Calculations on SiH$_2$I$_2$/Si$_{0.5}$Ge$_{0.5}$(100)-p(2×2), bare surface, buckled dimers (coverage 0.82 per nm², reacted: split into SiH2I (on Ge and Si) and I (on Si), 1 I-Si bond opened) with ωB97M-V//r2SCAN+rVV10 (remark: the same calculation in r2SCAN+rVV10 missed its lab check; one random arrangement of the alloy; other products may be lower) yield an adsorption energy of the reacted state relative to the gas-phase molecule (negative if exothermic) of -2.95 eV. With optB88-vdW//rev-vdW-DF2, we obtain for SiHF$_3$* → SiHF$_2$* + F* on Ir(111) (remark: the same calculation in rev-vdW-DF2 missed its lab check; it probably has a faster way to split) an E$_{TS}$ − E$_{IS}$, with the adsorbed reactant as initial state of 1.03 eV and an energy of the activated complex relative to the reactant in the gas phase of 0.74 eV. Calculations on a substitutional Sr impurity at the Si site (Sr$_{\mathrm{Si}}$) in 4H-SiC [P6$_3$mc] (on the 2a site with 4 C neighbours at a mean 1.88 Å) with HSE yield a nearest-neighbor Sr-C distance (charge state -1) of 2.29 Å and an off-center distance of the Sr dopant, charge state -1 of 0.17 Å. With HSE06 (relaxed in HSE06), we obtain for substitutional F at the O site in amorphous Ga$_2$O$_3$ (at an O site originally bonded to Ga at 1.83 Å, Ga at 1.93 Å, Ga at 1.95 Å, Fermi level at the conduction band minimum, against ½F2 and ½O2) (remark: a learned potential made the glass; not checked against measurements; one site in one model) a defect formation energy E^f[X^q] for q = +1 of 0.29 eV and a defect formation energy E^f[X^q] for q = -1 of 0.92 eV. Calculations on Ge-Si bond breaking by H2O in the water-solvated GeH(SiH$_3$)(OH)-SiH$_3$ cluster model of SiGe (3 further explicit waters, in pure water, direct path with no adduct) with DLPNO-CCSD(T)/CBS//B3LYP-D4 plus ωB97M-V/SMD solvation (remark: this method missed its lab check) yield a G(reactant complex) − G(separated reactants) at 25 °C of 15.6 kJ mol⁻¹, a transition-state free energy relative to infinitely separated reactants at 25 °C (Ge–O bond forms as Ge–Si bond breaks, with H transfer) of 183.2 kJ mol⁻¹ and a product-complex free energy at 25 °C, referenced to the free reactants of 3.0 kJ mol⁻¹. Calculations on wurtzite AlN with 16.7% Ca and 16.7% Si on the cation sublattice ((0001) film at +3% biaxial strain, one quasi-random Al32Ca8Si8N48 cell, single domain) with r²SCAN (remark: the same calculation in r2SCAN+rVV10 missed its lab check) yield a substrate-clamped piezoelectric constant d$_{33}$,f in the out-of-plane direction of 6.49 pm/V. Calculations on regular In-O bond near the a-Al$_2$O$_3$/a-In$_3$GaZn$_2$O$_8$ interface (3.3 Å into the amorphous In3GaZn2O8 from interface 2, total charge 0, reaction: In-O + H2 → In-H + H-O) with r²SCAN (remark: one path at one site in one model; the bonds that change differ from those named; an end point may not be fully relaxed; the path dips below its end; not checked against measurements) yield an energy change of the reaction (products minus reactants) of 0.07 eV. Calculations on gaseous [Hf(iPr)4]2 with PBE0-D3(BJ) yield a molecular dipole moment of 0.18 D, an energy of the highest occupied molecular orbital of -6.38 eV, a computed HOMO-LUMO separation of 5.81 eV, a zero-point vibrational correction of 1923.6 kJ mol⁻¹, a standard molar entropy at 298 K of 1108 J/(mol K) and a harmonic wavenumber of the most intense infrared absorption of 3001 cm⁻¹. With r2SCAN-D4/SMD//B3LYP-D4, we obtain for the aqueous cleavage of the Ge-Ge bond of GeH2(GeH3)-GeH3 (a cluster model of germanium) by water (helped by NH3) (3 further explicit waters, etchant at 1 mol/L, direct path with no adduct) (remark: this method missed its lab check) a G(reactant complex) − G(separated reactants) at 25 °C of 28.8 kJ mol⁻¹, a Gibbs free energy of the intermediate (bond cleaved, new group on the central atom) relative to the separated reactants at 25 °C of 110.1 kJ mol⁻¹, a G$_{rel}$ of the 2nd TS (H transfer, 25 °C, reference: reactants at infinite separation) of 121.0 kJ mol⁻¹ and a product-complex free energy at 25 °C, referenced to the free reactants of 42.7 kJ mol⁻¹. Calculations on a substitutional vanadium impurity at the In site in c-In$_2$O$_3$ (C2-symmetric In site, charge +2, no free-carrier scattering) with HSE06 (partly with r2SCAN force constants) + T-matrix and Boltzmann transport (remark: the same calculation in r2SCAN missed its lab check on dopants that give free carriers; the defect's scattering is probably a little low) yield a critical defect concentration for a 10% drop in κ$_L$ at 300 K of 4.2e+19 cm⁻³ and a critical defect concentration for a 50% drop in κ$_L$ at 300 K of 8.7e+20 cm⁻³. Calculations on pyridine adsorbed on bare InP(110) (coverage 0.68 per nm², intact) with r2SCAN+rVV10 yield a deformation energy of the surface of 0.10 eV, an adsorbate distortion energy of 0.02 eV, an interaction energy between the distorted adsorbate and distorted surface of -1.42 eV and a ΔE$_c$,nl on adsorption (nonlocal dispersion term) of -0.29 eV. With HSE06 on r2SCAN geometries, we obtain for an O atom (bonded to 1 In, 1 Ga and 1 Zn; 3.30 Å from the defect) at an O vacancy holding one H (charge -1; as H on metal; the missing O was bonded to 2 In and 2 Zn; nearest metals Zn at 2.0 Å, In at 2.3 Å, In at 2.4 Å, Ga at 2.5 Å and Zn at 2.6 Å) in amorphous oxide with a metal composition of In:Ga:Zn = 3:1:1 (remark: such values missed their lab check; a learned potential made the glass; it may ionize in a larger cell; metals trap two of the electrons, and in HSE06 such forms are almost never as stable as charge +1) a ¹⁷O QCC (C_Q) of 4.36 MHz.